Simulation summary

| crystal | case | functional | VBM depth below vacuum [eV] |
|---|---|---|---|
| zirconium(IV) sulfide | isolated sheet | DFT (PBE) | 6.45 |
| ZrSe2 | sheet | PBE+rVV10L | 5.63 |